Within DFT (r2SCAN), the Mg-Ti-Pd compound Mg3TiPd12 in P4/mmm is found to have a formation energy of -0.5 eV/atom.

C10H9NO6Zn in P-1 was studied in r2SCAN+rVV10, where its energy above hull equals 145 meV/atom, its cohesive energy equals 5.08 eV/atom and its density equals 1.98 g/cm³.

the manganese zirconium tin oxide MnZrSnO6 in P42nm was studied in r2SCAN+U, where its energy above hull equals 84 meV/atom, its density equals 5.84 g/cm³ and its formation energy with spin-orbit coupling equals -2.466 eV/atom.

AsH2O3RbSe in Cm was studied in r2SCAN shifted to the HSE06 gap, where its onset of direct absorption at 1 per μm equals 4.21 eV, its calculated onset above band gap equals 0.08 eV, its onset of direct absorption at 10 per μm equals 6.08 eV, its direct absorption at 589 nm equals 0.00 per μm and its efficiency of an ideal solar cell 0.5 μm thick by direct absorption equals 0.0 %.

Within DFT (r2SCAN), LaCr2Si2C in P4/mmm is found to have a states at the Fermi level of 0.45 per eV per atom.

Within hybrid DFT (HSE06), the potassium copper hydride K3CuH4 in Pmmn is found to have a calculated least direct gap of 3.47 eV and a calculated band gap with spin-orbit coupling of 3.42 eV.

Within DFT (r2SCAN), the Ti-Nb-Ga compound Ti2NbGa in Cmcm is found to have a reflectance (450 nm) of 52 %, a reflectance (550 nm) of 54 %, a reflectance (633 nm) of 54 % and a reflectance (650 nm) of 54 %.

Sr3Ni4Ga2 in C2/m was studied in DFT (r2SCAN), where its volume equals 21 Å³/atom.

Within DFT (r2SCAN), the Pd-Au-Zn compound Pd4Au3Zn2 in C2/m is found to have a unscreened plasma energy of free electrons of 5.94 eV, a least unscreened plasma energy over polarisations of 5.11 eV, a plasmonic quality −ε1/ε2 at 633 nm of 0.43, a sunlight absorbed by an opaque piece of 35 %, a daylight through a 10 nm film of 29 % and a width of hyperbolic range of 0.00 eV.

the nickel ruthenium phosphide NiRu3P8 in P2/m was studied in DFT (r2SCAN), where its reflectance (450 nm) equals 46 %, its reflectance (550 nm) equals 44 %, its reflectance (633 nm) equals 42 % and its reflectance (650 nm) equals 42 %.

Within DFT (r2SCAN), La2NaO6Sb in R-3 is found to have a volume of 14 Å³/atom.

C10H12CuN2O8S2 in P21/c was studied in r2SCAN+rVV10, where its bulk modulus equals 24 GPa.

the nickel palladium silicide Ni3PdSi4 in P21/m was studied in DFT (r2SCAN), where its elastic constant (C11) equals 282 GPa, its elastic constant (C12) equals 161 GPa, its elastic constant (C13) equals 104 GPa, its elastic constant (C22) equals 219 GPa, its elastic constant (C23) equals 154 GPa and its elastic constant (C33) equals 249 GPa.

the sodium zinc hafnium selenide Na2ZnHf2Se6 in C2/m was studied in r2SCAN+rVV10 shifted to the HSE06 gap, where its refractive index at long wavelengths equals 2.70, its electronic permittivity equals 7.30, its refractive index at 589 nm equals 3.13, its birefringence at long wavelengths equals 0.391, its birefringence at 589 nm equals 0.746 and its onset of direct absorption at 1 per μm equals 2.35 eV.

Cs2Se4Te in C2/m was studied in r2SCAN+rVV10, where its energy above hull equals 0.0 meV/atom, its cohesive energy equals 2.90 eV/atom, its density equals 4.79 g/cm³ and its formation energy with spin-orbit coupling equals -0.779 eV/atom.

Sb2Sc3Se in Immm was studied in DFT (r2SCAN), where its mean Bader basin volume (Sc) equals 12.1 Å³, its mean Bader basin volume (Sb) equals 37.5 Å³ and its mean Bader basin volume (Se) equals 31.5 Å³.

Within hybrid DFT (HSE06), the titanium chloride TiCl3 in C2/c is found to have a calculated band gap of 2.6 eV.

The 193Ir Mössbauer spectrum of Y3Ir2Si2 in Cmcm was studied in DFT (r2SCAN), where its mean isomer shift against Ir metal equals 1.18 mm/s.

Within hybrid DFT (HSE06), DyErO2Br2 in P4mm (remark: 4f levels left out) is found to have a calculated band gap of 5.6 eV.

Within DFT (r2SCAN), the yttrium iron cobalt boride YFe3CoB in P6/mmm is found to have a largest spin moment within a sphere of 2.51 μB and a best other order less best altermagnet of -268 meV per magnetic atom. In the lab, it shows an ordered moment of 2.1 μB (for Fe, 300 K, 2c site, neutron diffraction).

the lithium iron tin oxide Li2FeSnO4 in C2/c was studied in r2SCAN+U, where its mean spins with what they induce (Fe) equals 4 μB.

Within r2SCAN+rVV10, CsTi3Bi5 in P6/mmm is found to have an absorption of a small sphere in water (400 to 700 nm) of 15 μm²/μm³ and an absorption of a small sphere in water (700 to 1350 nm) of 7.3 μm²/μm³.

the barium platinum gold antimonide Ba2PtAu3Sb4 in P-4m2 was studied in r2SCAN+rVV10, where its absorption of a small sphere in water (400 to 700 nm) equals 19 μm²/μm³ and its absorption of a small sphere in water (700 to 1350 nm) equals 8.5 μm²/μm³.

the copper iridium oxide Cu2IrO5 in C2/c was studied in DFT (r2SCAN), where its plasma frequency equals 1.09 eV, its rms Fermi velocity equals 1.11 ×10⁵ m/s, its resistivity times mean free path equals 48.6 ×10⁻¹⁶ Ω m², its lowest plasma frequency equals 0.86 eV, its highest plasma frequency equals 1.32 eV and its resistivity times mean free path along best axis equals 33.2 ×10⁻¹⁶ Ω m².

Within hybrid DFT (HSE06), the thallium strontium nickel fluoride Tl3SrNi2F9 in P-3m1 is found to have a calculated least direct gap of 5.11 eV and a calculated band gap with spin-orbit coupling of 4.87 eV.

the magnesium manganese gold oxide MgMnAu2O6 in C2/c was studied in r2SCAN+U, where its sizes of spin moments (with spin-orbit coupling, Mn) equals 2.49 μB.

the La-Ir-Pt-Al compound LaIrPtAl2 in P4/nmm was studied in DFT (r2SCAN), where its calculated band gap with spin-orbit coupling equals 0.00 eV.

Within DFT (r2SCAN), the titanium ruthenium silicide TiRu5Si4 in P4/mmm is found to have a shear modulus of 110 GPa, a Young's modulus of 290 GPa, a Poisson ratio of 0.32, a density of 8.66 g/cm³, a hydrostatic bulk modulus of 269 GPa and a universal anisotropy index of 0.58.

the potassium manganese bromide K6Mn3Br14 in P3 was studied in r2SCAN+U+rVV10, where its other spins edge below the valence band top equals 0.70 eV and its other spins edge above the conduction band bottom equals 2.37 eV.

Within DFT (r2SCAN), the cesium thallium bismuth oxide Cs2TlBiO4 in I-4 is found to have a formation energy of -1.2 eV/atom.

Within r2SCAN shifted to the HSE06 gap, the potassium sodium hafnium oxide K3NaHf2O6 in C2/m is found to have a refractive index at 589 nm (perpendicular to the ab plane) of 1.81, a refractive index at 589 nm (along b) of 1.85 and a refractive index at 589 nm (along a) of 1.85.

the nickel copper silicide Ni5CuSi3 in P63/mcm was studied in DFT (r2SCAN), where its interband ε2 (3 eV) equals 10 and its interband ε2 (5 eV) equals 8.9.